Task: estimate the HSE06 result for interstitial F at the Mo(110)/4H-SiC(0001) interface (1.22×10¹⁴ per cm²) (remark: another sort of site lies lower; the contact is strongly strained; the reference site may not be converged; a lone dopant may differ; an idealized interface; the same calculation in r2SCAN failed its lab check on Si and Ge).
Answer: difference in dopant formation energy, interface minus bulk 4H-SiC -4.66 eV, ΔE_seg (bulk Mo → interface) -4.84 eV and impurity energy difference between bulk Mo and bulk 4H-SiC, E(Mo) − E(4H-SiC) 0.17 eV

Q: What does r2SCAN+rVV10 give for NaLuS2 (10-14) covered by Ir (110) (remark: this method failed a lab check: work of separation)?
A: The interface separation energy is 2.49 J/m².

Task: estimate the r2SCAN+rVV10 result for HfS2 (0001) covered by CaCd2Sb2 (0001).
Answer: interface separation energy 0.37 J/m², shortest nearest-neighbour distance across the interface 2.87 angstrom and dipole-induced potential shift at the interface -0.69 eV

Q: What does HSE06 give for interstitial H at the Ti5Si3(0001)/Si0.5Ge0.5(111) interface (1.88×10¹⁴ per cm²) (remark: the contact is strongly strained; an idealized interface; the same calculation in r2SCAN failed its lab check)?
A: The bulk-to-interface segregation energy ΔE_seg (Si0.5Ge0.5 bulk reference) is -1.63 eV, the bulk-to-interface segregation energy ΔE_seg (Ti5Si3 bulk reference) is 0.72 eV and the partition energy E_part (in Ti5Si3 − in Si0.5Ge0.5) is -2.35 eV.

Q: What does r2SCAN+rVV10 with HSE06 band edges give for Pnma PtSi(101) on I4/m Ga2Te5(100) (remark: this method failed a lab check: a barrier's change between two metals on one substrate)?
A: The electron injection barrier is 1.29 eV and the hole injection barrier is 0.20 eV.

Task: estimate the HSE06 with r2SCAN's spin-orbit shift result for a Cu2WS4/WTe2 heterobilayer.
Answer: computed bandgap of WTe2 1.139 eV and computed bandgap of Cu2WS4 2.485 eV

Q: What does r2SCAN+rVV10 give for CaTi2O4 (001) covered by Cu15Si4 (100)?
A: The interface separation energy is 1.76 J/m², the shortest nearest-neighbour distance across the interface is 2.03 angstrom and the work function difference (Cu15Si4 minus CaTi2O4) is 2.02 eV.

Task: estimate the HSE06 with r2SCAN's spin-orbit shift result for a HfNCl/PtSe2 heterobilayer.
Answer: computed bandgap of PtSe2 1.741 eV and computed bandgap of HfNCl 3.373 eV